r²SCAN+U+rVV10 gives Cs2Ni5Mn2Al2O14 in #2 a modulus of rigidity (G) of 37 GPa and an elastic modulus of 96 GPa.

r²SCAN+rVV10 gives HgBe2Te3 in Imm2 a density of 6.45 g/cc, an E_hull (compound itself excluded from the hull) of 24 meV atom⁻¹ and an energy of cohesion of 3.01 eV atom⁻¹.

HSE06 gives Na2BaO2 in #164 a calculated bandgap energy of 4.23 eV.

HSE06+D3 predicts that AlGeSe in #166 has a calculated bandgap energy of 1.27 eV.

HSE06 gives K2WO(O2)F4 in #36 a calculated E_g (direct) of 5.22 eV and a calculated E_g (with SOC) of 5.17 eV.

r²SCAN+rVV10 gives Ge2NbOF7(10-1) surface in #7 a surface energy σ of 0.27 J m-2.

HSE06 with spin-orbit coupling predicts that Ag2AuTaTe4 in #111 has a calculated bandgap energy of 1.53 eV.

TASK predicts that Li3Ta8Ir8Al3Sn5 in Cm has a calculated difference between the minimum direct gap and the fundamental gap with the TASK functional of 0.00 eV.

r2SCAN predicts that the (001) surface of Cu2HgSnSe3S in Cm has a surface energy σ of 0.29 J m-2.

r2SCAN gives Ta5FeRu6 in #71 an atomic volume of 15.4 A^3/atom.

r2SCAN predicts that IrGe2 in #225 has a density of 10.82 g/cc, an E_hull (compound itself excluded from the hull) of 49 meV atom⁻¹, an energy of cohesion of 5.16 eV atom⁻¹ and a DOS at the Fermi level of 0.38 per eV per atom.

r2SCAN predicts that the (010) surface of BaY4Ge5 in Cmcm has a WF of 2.52 eV.

r2SCAN gives Fe2NiAl3(110) surface in #47 a surface energy σ of 1.88 J m-2.

r2SCAN gives SrMgB2O5 in Pbca an atomic volume of 10.8 A^3/atom.

r²SCAN+U gives ScVO3 in #62 a formation energy of a surface O vacancy of 4.72 eV.

r2SCAN predicts that Sc3O in #166 has an atomic volume of 20.4 A^3/atom.